Ti4Nb2Mo (P-1) was studied in HSE06, where its density of states within about 0.2 eV of the Fermi energy equals 0.891 states/eV per atom.